Simulation summary

GeAs (Fm-3m, no. 225) by DFT-PBEsol => formation energy 0.05 eV/atom